Simulation summary

AgZrMg (P63/mmc) by PBEsol -> formation energy -0.10 eV/atom
CsHSe (I4mm) by r2SCAN+rVV10 -> length of lattice vector a 5.159 Å, c 8.056 Å, calculated density 3.298 g/cc, mean nearest-neighbour distance 2.021 Å
CdK2F6 (Fm-3m) by r2SCAN -> lowest Γ-point phonon frequency excluding acoustic modes (imaginary reported as negative) 47.64 cm⁻¹
Cd3Be2STe4 (Imm2) by PBEsol -> mh* (harmonic average over directions) 0.436 m0, Voigt–Reuss–Hill shear modulus 22.09 GPa, polycrystalline Young's modulus (Hill) 57.78 GPa, highest Γ-point phonon frequency of the simulation cell 526.0 cm⁻¹, alloy formation enthalpy from the Imm2 parent compounds Be5STe4 and Cd5STe4 17.46 meV atom⁻¹, Voigt-Reuss-Hill Poisson ratio ν_VRH 0.308
NbTaMo4 (Cmmm) by LDA (remark: doubtful: it includes the strain energy of another functional's geometry) -> formation energy -0.13 eV/atom
GaCu2PSe4 (I-42m) by PBEsol (remark: doubtful: the cell is unstable against strain in DFT) -> elastic tensor component C11 84.81 GPa, elastic tensor component C12 63.33 GPa, elastic tensor component C13 59.05 GPa, elastic tensor component C33 62.93 GPa, elastic tensor component C44 -24.91 GPa
BiBa4SbO8 (Cmmm) by r2SCAN+D3(BJ) -> volume per atom 17.5 Å3/atom
Sn3NbS7Se (P3m1) by rVV10 -> formation energy -0.59 eV/atom
CdCaPH (P63mc) by r2SCAN -> length of lattice vector a 4.238 Å, c 9.781 Å, calculated density 4.027 g/cc, mean nearest-neighbour distance 2.198 Å
SnGe5S2Te4 (Cm), [100] axis strained uniaxially by -1% by PET-MAD-S 1.6 (machine-learned potential) -> lowest Γ-point phonon frequency excluding acoustic modes (imaginary reported as negative) 46.66 cm⁻¹
Al4Te4BrClI2 (P1) by HSE06+D3(BJ) -> lowest Γ-point phonon frequency excluding acoustic modes (imaginary reported as negative) 22.81 cm⁻¹
ordered PtS0.75Se1.25 (P3m1), (0001) in-plane biaxial strain of +2% by r2SCAN+D3(BJ) -> density of states within about 0.4 eV of the Fermi energy 0.212 states/eV per atom, ΔE vs. the undeformed cell 9.184 meV atom⁻¹, average in-plane stress (tensile positive) 3.667 GPa
BaCdSe2 (P63/mmc) by HSE12+SOC -> volume per atom 28.7 Å3/atom
InB4NAs4 (R3m) by B1WC -> computed E_gap 1.07 eV
GaBNSb (Pmc21) by r2SCAN+SOC -> density of states within about 0.2 eV of the Fermi energy 0.201 states/eV per atom
AlTlMn4 (Cmmm) by PET-OMat-S (machine-learned potential) -> volume per atom 13.4 Å3/atom
Sc2SrO4 (Ama2) by r2SCAN+rVV10 -> formation energy -3.45 eV/atom
FeEu2H6 (Fm-3m), (001) in-plane biaxial strain of -1% by PBEsol -> highest spin magnetic moment among all atomic sites 6.550 Bohr magnetons, ΔE vs. the undeformed cell 1.076 meV atom⁻¹, average in-plane stress (tensile positive) -1.458 GPa
Cu3Au-type Ni3Mn, [001] axis strained uniaxially by +1% by PBEsol (remark: without LO-TO splitting) -> maximum zone-center phonon frequency (no LO-TO splitting) 300 cm⁻¹
Pd3ScMg2 (P4/mmm), [110] axis strained uniaxially by +3% by r2SCAN -> computed E_gap 0.00 eV
Lu2OSeF2 (R-3m), (11-20) in-plane biaxial strain of -2% by SevenNet-l3i5 (machine-learned potential) -> ΔE vs. the undeformed cell 6.609 meV atom⁻¹, average in-plane stress (tensile positive) -3.702 GPa
VNb3P4 (P3m1) by HSE06 -> elastic tensor component C33 297.4 GPa, elastic tensor component C44 165.3 GPa, Voigt-Reuss-Hill Poisson ratio ν_VRH 0.268, longitudinal wave velocity of the polycrystalline aggregate 7.303 km s⁻¹, transverse acoustic velocity vT in polycrystalline form 4.110 km s⁻¹, ΘD (elastic) 549.3 K
Au2YMg (P63/mmc) by PBEsol -> ρ(300 K) 20.2 μΩ-cm
InNi2Ta (Fm-3m) by HSE06 -> volume per atom 14.3 Å3/atom